When K3TaSe4 in I-43m, no. 217 is calculated with r²SCAN, the mean atomic volume is 32.5 Å3/atom.
When Mg3NiS4 in Pm-3m, no. 221 is calculated with r2SCANh, the mean atomic volume is 16.8 Å3/atom.
When Na4Fe2SiAs4 in I-42m, no. 121 is calculated with r²SCAN, the formation energy is -0.31 eV atom⁻¹.
When NbFeGa in P-62m is calculated with r²SCAN, the mean atomic volume is 14.8 Å3/atom.
When rubidium tribromoplumbate (RbPbBr3) in Cmcm, no. 63 is calculated with r2SCAN+rVV10, the formation energy is -1.45 eV atom⁻¹.
When HfSn(PO4)2 in C2, no. 5 (no spin) is calculated with GGA-PBE, the formation energy is -2.43 eV atom⁻¹.
When MgMo(OH)6 in P1 is calculated with r2SCAN+U+rVV10 (remark: the magnetic order is undecided), the magnetic moment is 0.14 μB per atom.
We ran GGA-PBE on Lu2FeGa6 in Fm-3m, no. 225 and found that its magnetic moment is 0.00 μB per atom.
When TiTa3O6 in R-3 is calculated with GGA-PBE, the mean atomic volume is 13.3 Å3/atom.
When Tl2ZnTe2 in I-42d, no. 122 is calculated with r2SCAN+rVV10, the ρ is 7.60 g/cm³ and the cohesive energy is 2.62 eV atom⁻¹.
When cubic boron monoarsenide in F-43m, no. 216 is calculated with r²SCAN, the ρ is 5.20 g/cm³, the signed distance to the hull of all other phases (positive above) is 19 meV/atom and the cohesive energy is 4.63 eV atom⁻¹. Experiment gives BAs (F-43m) a density of 5.22 g/cm³.
We ran r²SCAN on Na6MnO4 in P63mc, no. 186 and found that its magnetic moment is 0.00 μB per atom.
We ran r²SCAN on Cs2NiAs2 in Pmma and found that its formation energy is -0.50 eV atom⁻¹.
We ran GGA-PBE on Fe2Ir2Al in I4/mmm, no. 139 and found that its ρ is 13.00 g/cm³, its signed distance to the hull of all other phases (positive above) is 35 meV/atom, its cohesive energy is 5.96 eV atom⁻¹ and its Fermi-level density of states is 0.68 per eV per atom.
We ran r²SCAN on NaReO3 in P21/c, no. 14 (remark: the magnetic order is undecided) and found that its maximum local moment m_max is 0.18 μ_B, its magnetisation μ_0M is 0.10 T, its modulus of the electron spin polarization P(E_F) is 49 % and its magnetic energy difference ΔE = E_other − E_FM (lowest-energy other order) is 0.0 meV per magnetic atom.
When Sr2CuPdO4 in P21/m, no. 11 is calculated with r2SCAN+rVV10, the mean atomic volume is 14.5 Å3/atom.